amorphous oxide of In and Zn in the atomic ratio 1:2, O atom (bonded to 4 Zn; 3.71 Å from the defect) at an O vacancy holding two H (charge +2; as one H on metal and a hydroxyl; the missing O was bonded to 2 In and 1 Zn; nearest metals Zn at 1.9 Å, In at 2.0 Å, In at 2.0 Å, In at 3.2 Å and Zn at 3.9 Å) by r²SCAN (remark: such values missed their lab check; a learned potential made the glass) => quadrupole coupling C_Q of ¹⁷O 2.19 MHz, field-gradient asymmetry η 0.47
SnCl4 + Ga(CH3)3 → Sn(CH3)Cl3 + Ga(CH3)2Cl (gas-phase ligand exchange) by PBE0-D3(BJ)//ωB97X-D3(BJ) (remark: not checked against measurements) => reaction enthalpy at 298 K -84.5 kJ/mol
glassy La2Si2O7, reaction Si-O + HCl → Si-Cl + H-O of one molecule with one Si-O bond, at a representative 1.69 Å Si–O bond, with the attacked Si coordinated by 4 O, and the leaving O by 2 Si and 1 La at 90° and 135° to that bond by r²SCAN+rVV10 (remark: this method missed its lab check on reaction energies; a learned potential made the glass; other bonds change too; the search is unsure in glasses with a metal; includes a lasting rearrangement of the glass) => free energy of reaction (each gas at 1 bar, 25 °C) 3.23 eV, free energy of reaction (each gas at 1 bar, 400 °C) 3.82 eV, free energy of reaction (each gas at 1 bar, 900 °C) 4.59 eV
BAs (F-43m), In_B substitutional defect at a 30° Shockley partial with B core, Burgers vector 1/6⟨112⟩, line along ⟨110⟩, glide plane (111), core structure: glide set, with its core atoms paired along the line, one defect per 13.5 Å of line by dielectric-dependent r²SCAN hybrid on r²SCAN geometries (remark: the same calculation in r2SCAN missed its lab check in Si) => binding energy to the dislocation (positive if they attract, charge 0) 1.15 eV
non-crystalline In–Ga–Zn oxide with [In]:[Ga]:[Zn] = 1:3:6, Ga atom (bonded to 4 O; 3.22 Å from the defect) at interstitial H (charge +1; as a hydroxyl; nearest metals Zn at 2.3 Å, Zn at 2.4 Å, Zn at 2.5 Å, Ga at 2.8 Å and Zn at 2.8 Å) by LAK on r²SCAN geometries (remark: such values missed their lab check; a learned potential made the glass) => quadrupole coupling C_Q of ⁷¹Ga 14.7 MHz
the reaction AlFI* → AlF* + I* on Al-terminated NiAl(100) by harmonic transition-state theory on r²SCAN+rVV10//rev-vdW-DF2 (remark: the same calculation in rev-vdW-DF2 missed its lab check on barriers; the saddle is mainly another motion than the bond's breaking) => log10 of the forward rate constant in s⁻¹ (200 °C) 12.0, log10 of the forward rate constant in s⁻¹ (300 °C) 12.0, log10 of the forward rate constant in s⁻¹ (400 °C) 12.0, log10 of the backward rate constant in s⁻¹ (300 °C, per site at unit coverages) 5.8
added Sr atom in a-AlN, ensemble mean over amorphous models, lowest-energy site in each by PBEsol on r²SCAN geometries (remark: not checked against measurements; a learned potential made the glass; charge or spin leaves the guest in some cells; a charge between them is left out, as it didn't stay on the guest) => transition level above valence band (+2/0) 1.69 eV
Si (Fd-3m), interstitial Ca at the perfect screw dislocation, Burgers vector 1/2⟨110⟩, line along ⟨110⟩, core structure: glide set, reconstructed with a double period, one defect per 15.4 Å of line by r²SCAN => distance from Ca to its nearest atom (in the bulk, charge +2) 2.58 Å, Löwdin charge of Ca (in the bulk, charge +2) 1.78 e